Simulation summary

formula	case	theory	remark	result
amorphous Ga2O3	Ga atom (bonded to 4 O and 1 H; to 5 O without the defect; 1.81 Å from the defect) at an O vacancy holding one H (charge +1; as H on metal; the missing O was bonded to 3 Ga; nearest metals Ga at 1.7 Å, Ga at 1.9 Å, Ga at 2.3 Å, Ga at 3.0 Å and Ga at 3.7 Å)	HSE06 on r²SCAN geometries	such values missed their lab check; a learned potential made the glass	quadrupole coupling C_Q of ⁷¹Ga -15.8 MHz
bare Ru(0001)	band of the antisymmetric Mo-F stretch of F bonded to Mo and Ru (mixed with the Ru-F stretch of F bonded to Mo and Ru; skeletal bend at Mo bonded to five F and three Ru; the lower in wavenumber of 2 such; one mode per cell) at the reacting site after the step MoF6 → MoF5* + F*, 1.0 nm² cell	rev-vdW-DF2	the product may have lower forms	mean length of the stretching bonds 2.118 Å